Simulation summary

Er in place of Al at the 180° domain wall on (11-20) in wurtzite AlN (the armchair inversion boundary, charge 0, one defect per 107 Å² of wall) was studied in LDA on r²SCAN+rVV10 geometries (remark: not checked against measurements), where its defect–domain-wall binding energy (positive = attractive) equals 0.025 eV and its absolute value of the defect energy difference between the two domains equals 0.000 eV. Ga in place of Ti at the head-to-tail 90° domain wall on (101) in tetragonal PbTiO3 (charge -1, defect at (0.5, 0.5, 0.5) of the non-polar parent's cell, one defect per 89 Å² of wall) was studied in HSE06 on r²SCAN+rVV10 geometries (remark: not checked against measurements; the periodic cell distorts the wall's potential step; uncorrected for its images' field, which can attract the wall), where its defect–domain-wall binding energy (positive = attractive) equals 0.105 eV and its absolute value of the defect energy difference between the two domains equals 0.003 eV. tetragonal PbTiO3 with Y replacing Ti at a head-to-tail 90° (101) domain wall (charge -1, defect at (0.5, 0.5, 0.5) of the non-polar parent's cell, one defect per 89 Å² of wall) was studied in HSE06 on r²SCAN+rVV10 geometries (remark: not checked against measurements; the periodic cell distorts the wall's potential step; uncorrected for its images' field, which can attract the wall), where its defect–domain-wall binding energy (positive = attractive) equals 0.176 eV and its absolute value of the defect energy difference between the two domains equals 0.004 eV. Within HSE06 on r²SCAN+rVV10 geometries, Pb_Ba at the 180° domain wall parallel to (100) in the tetragonal phase of BaTiO3 (with a and b clamped to SrTiO3, charge 0, defect at (0, 0, 0) of the non-polar parent's cell, one defect per 65 Å² of wall) (remark: not checked against measurements; the defect partly reverses its neighbours) is found to have a defect–domain-wall binding energy (positive = attractive) of 0.001 eV and an absolute value of the defect energy difference between the two domains of 0.000 eV. Within HSE06 on r²SCAN+rVV10 geometries, Mg_Ti at the 180° domain wall parallel to (100) in the tetragonal phase of BaTiO3 (with a and b clamped to SrTiO3, charge -2, defect at (0.5, 0.5, 0.5) of the non-polar parent's cell, one defect per 65 Å² of wall) (remark: not checked against measurements; the defect partly reverses its neighbours; uncorrected for its images' field, which can attract the wall) is found to have a defect–domain-wall binding energy (positive = attractive) of 0.034 eV and an absolute value of the defect energy difference between the two domains of 0.001 eV. In in place of Zn at the 180° domain wall on (21-30) in wurtzite ZnO (an IDB* with a kink every 2½ cells, whose step moves those kinks, charge +1, one defect per 89 Å² of wall) was studied in PBEsol on r²SCAN+rVV10 geometries (remark: not checked against measurements; uncorrected for its images' field, which can attract the wall), where its defect–domain-wall binding energy (positive = attractive) equals 0.026 eV and its absolute value of the defect energy difference between the two domains equals 0.000 eV. F in place of O at the 180° domain wall on (21-30) in wurtzite ZnO (an IDB* with a kink every 2½ cells, whose step moves those kinks, charge +1, one defect per 89 Å² of wall) was studied in r²SCAN+rVV10 (remark: not checked against measurements; uncorrected for its images' field, which can attract the wall), where its defect–domain-wall binding energy (positive = attractive) equals 0.155 eV and its absolute value of the defect energy difference between the two domains equals 0.001 eV. Within PBEsol on r²SCAN+rVV10 geometries, substitutional Si_Hf defect at the (010) 180° domain wall of Pca2_1 Hf0.5Zr0.5O2 (with the tetragonal pattern reversed and the polar layers in register, which is locally Pbca, cations ordered in planes that alternate along c, at +1% biaxial strain across the polar axis, charge 0, defect at (0, 0, 0) of the non-polar parent's cell, one defect per 53 Å² of wall) (remark: not checked against measurements) is found to have a defect–domain-wall binding energy (positive = attractive) of -0.028 eV and an absolute value of the defect energy difference between the two domains of 0.000 eV.